Formula, Symmetry, Functional, Calculated energy gap [eV]
AsCsNa2, No. 59, HSE06, 0.8